[HSE06] MgZnO2 [Cmmm], neutral Zn-on-Mg antisite (site 2 of 2), 24-atom cell: calculated width of the largest electronic gap close to EF = 3.486 eV, calculated energy gap between occupied and unoccupied states = 3.486 eV [measured: Mg0.5Zn0.5O (alloy): band gap 4.5 eV (film)]